Simulation summary

When Ga substituting for Ir in CaIrO3 (space group P6322) (1 in 6) is calculated with DFT (PBEsol), the substitution energy is -2.36 eV.
When B₃PAsSb (space group Cm) is calculated with MS1, the mean electron mass is 0.30 m_e.